Task: estimate the LDA result for trigonal RbCaSbBr6 (P312) (remark: doubtful: it relaxed to a cell whose proportions differ from the given one's by over 8%).
Answer: calculated VBM–CBM gap 2.8 eV

Q: What does r²SCAN give for tetragonal Ba3ZnAs2O (P4/mmm) (at 1 GPa)?
A: The volumetric strain is -2.799 %.